Simulation summary

compound; space group; system; theory; remark; result
L12 ScIn3 (1 1 1); -; 5.1 Å thick layer; GGA-PBEsol; doubtful; density of states within about 0.2 eV of the Fermi level 0.980 states/eV per atom
Zr2Si (1 0 1); I4/mcm; 6.2 Å thick layer; GGA-PBEsol; -; density of states within about 0.2 eV of the Fermi level 1.060 states/eV per atom
B1 ZrC (0 0 1); -; 14.1 Å thick layer; optB88-vdW; -; density of states within about 0.2 eV of the Fermi level 0.163 states/eV per atom
delta′-LiAl3 (1 1 1); Pm-3m; 4.6 Å thick layer; GGA-PBEsol; doubtful; density of states within about 0.2 eV of the Fermi level 0.446 states/eV per atom
CsCl-type AuMg (1 1 0); -; 13.8 Å thick layer; GGA-PBEsol; -; density of states within about 0.2 eV of the Fermi level 0.312 states/eV per atom
Cd2Al5 (1 0 0); I4/mmm; 5.9 Å thick layer; PW91; doubtful; density of states within about 0.2 eV of the Fermi level 0.370 states/eV per atom
Co; Fm-3m; (110) surface, 3.7 Å film; GGA-PBEsol; -; "density of states within about 0.2 eV of the Fermi level 1.529 states/eV per atom; spin polarisation near the Fermi level -80.18 %; largest spin moment on one atom 1.863 μB"
rutile VO2 (1 0 0); -; 9.1 Å thick layer; GGA-PBEsol; -; "density of states within about 0.2 eV of the Fermi level 0.418 states/eV per atom; spin polarisation near the Fermi level 86.80 %; largest spin moment on one atom 1.036 μB"
ZrTaC2; P4/mmm; -; GGA-PBE; -; "density of states within about 0.2 eV of the Fermi level 0.279 states/eV per atom; mean Fermi velocity 7.661 10⁵ m/s"
Cu2Al3 (10-10); P-3m1; 14.4 Å thick layer; DFT-LDA; doubtful: the k-mesh, or the interpolation on it, may be too coarse; density of states within about 0.2 eV of the Fermi level 0.305 states/eV per atom
NiCuAl2; P4/mmm; (110) surface, 4.1 Å film; GGA-PBEsol; -; density of states within about 0.2 eV of the Fermi level 0.359 states/eV per atom
MgAlB4; Immm; (100) surface, 9.1 Å film; GGA-PBEsol; -; density of states within about 0.2 eV of the Fermi level 0.193 states/eV per atom
Si5C; Imm2; (100) surface, 5.3 Å film; GGA-PBEsol; -; density of states within about 0.2 eV of the Fermi level 0.550 states/eV per atom
PtCu2; I4/mmm; -; WC; -; "density of states within about 0.2 eV of the Fermi level 0.374 states/eV per atom; mean Fermi velocity 7.891 10⁵ m/s"
IrPtGeSi (0 1 0); Pmc21; 6.1 Å thick layer; GGA-PBE; -; density of states within about 0.2 eV of the Fermi level 0.293 states/eV per atom
vacancy-ordered double perovskite Cs2WCl6 (1 1 1); -; 12.2 Å thick layer; GGA-PBEsol; doubtful: the average over energy may be far from the value at the Fermi level itself, and can even change the other way; density of states within about 0.2 eV of the Fermi level 1.507 states/eV per atom
Li5In4; -; (0001) slab, parent-cubic {111} orientation, thickness of about 9 Å, with replacement of the outermost lithium by cadmium; DFT-LDA; doubtful; density of states within about 0.2 eV of the Fermi level 0.235 states/eV per atom
VSe2; P-3m1; freestanding sheet, 1L; optB88-vdW; -; "density of states within about 0.2 eV of the Fermi level 0.605 states/eV per atom; spin polarisation near the Fermi level -16.31 %; largest spin moment on one atom 0.502 μB"
4H-Ag; P63/mmc; -; GGA-PBEsol; -; "density of states within about 0.2 eV of the Fermi level 0.272 states/eV per atom; mean Fermi velocity 13.62 10⁵ m/s"
RuPt (11-20); P-6m2; 6.9 Å thick layer; GGA-PBEsol; -; density of states within about 0.2 eV of the Fermi level 1.513 states/eV per atom
FePtNi2 (1 1 0); Pmmm; 4.2 Å thick layer; GGA-PBE; -; "density of states within about 0.2 eV of the Fermi level 1.075 states/eV per atom; spin polarisation near the Fermi level -59.66 %; largest spin moment on one atom 3.047 μB"
CaLa5 (0 1 0); C2/m; 7.5 Å thick layer; BLYP; -; density of states within about 0.2 eV of the Fermi level 1.945 states/eV per atom
fcc Pt (0 0 1); -; 6.0 Å thick layer; PBE+rVV10L; -; density of states within about 0.2 eV of the Fermi level 1.907 states/eV per atom
Pt2Ga3; P-3m1; (0001) surface, 15.7 Å film; GGA-PBEsol; doubtful; density of states within about 0.2 eV of the Fermi level 0.223 states/eV per atom